Computed values

| Compound | Space group | Functional | Enthalpy of formation [eV atom⁻¹] |
|---|---|---|---|
| ordered HfW0.5Mo0.5Cr | C2/m | r²SCAN | -0.01 |
| Nb5Pt | C2/m | GGA-PBEsol | -0.25 |